First-principles data

Calculations on the initial uptake of bis(ethylcyclopentadienyl)ruthenium after the inhibitor butanal (100 Pa; a layer with a one-molecule gap in each cell wherever it stays) on adsorbate-free Ru(0001) compared to AlN(0001) with its top-layer Al atoms fully covered by NH$_2$ and NH$_3$ in a 3:1 ratio (precursor partial pressure 10 Pa) with transition-state theory on rev-vdW-DF2//r²SCAN+rVV10 (no better than guessing on published processes) (remark: this method missed its lab check on sticking probabilities; first steps on ideal surfaces, not a film's selectivity; this approach missed its lab check on selectivity; uptake on AlN is rough; uptake on Ru(0001) may be too high) yield a log10 of the uptake rate on Ru(0001) over that on AlN (150 °C) of 36.9, a log10 of the uptake rate on Ru(0001) over that on AlN (250 °C) of 30.3 and a log10 of the uptake rate on Ru(0001) over that on AlN (350 °C) of 25.3.